First-principles data

Q: What does r²SCAN give for CaTiSi2O7 [C2]?
A: The optical permittivity ε_opt is 3.63, the ionic dielectric constant is 12.8, the refractive index is 1.91, the double refraction is 0.047, the normal-incidence reflectivity from ε∞ is 0.097 and the electronic part of the polarisability (αel) is 14.0 Å³ per formula unit.